Simulation summary

1. Nb2AsP [Imm2], (010) surface, 15.3 Å film: DFT (r2SCAN) density of states within about 0.2 eV of the Fermi energy 0.395 states/eV per atom
2. As2 Zr1 [Pnma], (010) face, 7.3 Å thick: DFT-PBEsol (remark: doubtful) density of states within about 0.2 eV of the Fermi energy 0.288 states/eV per atom
3. ordered Hf0.5Zr0.5H2 [C2/m], (010) face, 3.5 Å thick: DFT-PBEsol density of states within about 0.2 eV of the Fermi energy 0.336 states/eV per atom
4. Nb2SC [Imm2], (010) surface, 9.5 Å film: DFT-PBE density of states within about 0.2 eV of the Fermi energy 0.599 states/eV per atom